Computed values

* HfSi2Ge3N8 (C2/m): WC (remark: doubtful: it includes the strain energy of another functional's geometry) excess enthalpy over a mechanical mixture of R-3m Si3Ge3N8 and R-3m Hf3Ge3N8 108.5 meV/atom
* Hf2SiGe3N8 (#12): HSE12s+SOC (remark: doubtful: it includes the strain energy of another functional's geometry) excess enthalpy over a mechanical mixture of R-3m Si3Ge3N8 and R-3m Hf3Ge3N8 118.6 meV/atom